Calculated properties

Formula; Case; Functional; Remark; ⁶⁹Ga isotropic hyperfine coupling [MHz]; ⁶⁹Ga anisotropic hyperfine parameter b (A∥ = a + 2b) [MHz]
alpha-gallium nitride; Zn incorporated on the Ga sublattice, charge 0, spin 1/2, about Cs symmetry, nucleus: Ga with 4 N at 1.93 to 1.95 Å, 1.95 Å from the atom with the most spin; hybrid DFT (HSE06); the isotropic part lacks core polarization; -85.4; 1.28
monoclinic gallium(III) oxide; Co incorporated on the Ga sublattice, charge -1, spin 3/2, on the Ga site with 6 O at a mean 2.00 Å, about Cs symmetry, nucleus: Ga with 4 O at 1.81 to 1.87 Å, 3.34 Å from the atom with the most spin, mean of 2 alike; DD-PBE0 on HSE06 geometries; the isotropic part lacks core polarization; 2.47; 0.38